WMoS2Se2 (P-6m2), +3.6% biaxial strain in the (0001) plane by GFN1-xTB (tight binding) => E_strained − E_unstrained 26.78 meV atom⁻¹, mean in-plane stress σ∥ (positive = tensile) 6.170 GPa
Mo₂VCsO₈ (P3̄m1), strained +1.5% in shear between [112̄0] and [0001] by DFT (PBEsol) => net magnetic moment μ 0.17 μB/atom
InN (F4̄3m), biaxial ε∥ = -1.5%, (001) plane by DFT (PBE) => E_strained − E_unstrained 3.142 meV atom⁻¹, mean in-plane stress σ∥ (positive = tensile) -2.053 GPa
2H beta-GaSe, biaxial ε∥ = +1.6%, (0001) plane by PET-MAD-S 1.6+D3(BJ) (machine-learned potential) => lowest optical phonon frequency at Γ (imaginary shown as negative) 18.99 1/cm